With r2SCAN+rVV10, we obtain for the reaction WF6 → WF5* + F* at a full inhibitor layer of (dimethylamino)trimethylsilane (bound by SiMe3(NMe2) + H* → SiC3H9* + C2H7N; 2.7 per nm²) on a-Al2O3 (7.2 OH/nm²) (surface cell area 1.11 nm²) (remark: one patch of a glass that a learned potential made; the slab has a lower form) a reacting W-O distance at the transition state of 2.05 Å, a reacting F-Al distance at the transition state of 2.04 Å and a reacting W-F distance at the transition state of 2.10 Å.